Calculated properties

DFT (PBEsol) run on CuIrZr in Cmcm, orthorhombic, at 20 GPa finished: calculated energy gap = 0.0 eV